{"compound": "Mn₂CuHg", "space_group": "Fm3̄m", "method": "DFT-r2SCAN", "net magnetic moment [μB/atom]": 0.00}
{"compound": "tungsten diboride", "space_group": "R3̄m", "method": "DFT-r2SCAN", "net magnetic moment [μB/atom]": 0.00}
{"compound": "Sc4CS3", "space_group": "C2/c", "method": "DFT-r2SCAN", "net magnetic moment [μB/atom]": 0.00}
{"compound": "Th2Fe2In", "space_group": "P-6m2", "method": "DFT-r2SCAN", "net magnetic moment [μB/atom]": 0.00}
{"compound": "Ca₂Y₂O₅", "space_group": "P1̄", "method": "DFT-r2SCAN", "net magnetic moment [μB/atom]": 0.00}
{"compound": "CrWN₂", "space_group": "P3̄m1", "method": "DFT-r2SCAN", "net magnetic moment [μB/atom]": 0.00}
{"compound": "ditantalum pentoxide", "space_group": "P3̄c1", "method": "r²SCAN+rVV10", "net magnetic moment [μB/atom]": 0.00}
{"compound": "K₂Nb₄O₁₁", "space_group": "P1̄", "method": "DFT-r2SCAN", "net magnetic moment [μB/atom]": 0.00}
{"compound": "In₂CrO₅", "space_group": "Pnma", "method": "r²SCAN+U", "net magnetic moment [μB/atom]": 0.25}
{"compound": "antiperovskite Mn3HgN", "space_group": "Pm-3m", "method": "DFT-r2SCAN", "net magnetic moment [μB/atom]": 0.73}
{"compound": "Ti₅Cr₂C₇", "space_group": "P1̄", "method": "DFT-r2SCAN", "net magnetic moment [μB/atom]": 0.00}
{"compound": "TiO2", "space_group": "P-3m1", "method": "r²SCAN+rVV10", "net magnetic moment [μB/atom]": 0.00}
{"compound": "K₃DyF₆", "space_group": "R3m", "method": "DFT-r2SCAN", "remark": "4f moments left out", "net magnetic moment [μB/atom]": 0.00}
{"compound": "Li2Mn3Rh2O10", "space_group": "I41", "method": "r²SCAN+U", "remark": "the magnetic order is undecided", "net magnetic moment [μB/atom]": 0.53}
{"compound": "CoMn₂WO₆", "space_group": "P1̄", "method": "r²SCAN+U", "net magnetic moment [μB/atom]": 0.00}
{"compound": "Ti₂VSiP₅", "space_group": "Pmn2₁", "method": "r²SCAN+rVV10", "net magnetic moment [μB/atom]": 0.00}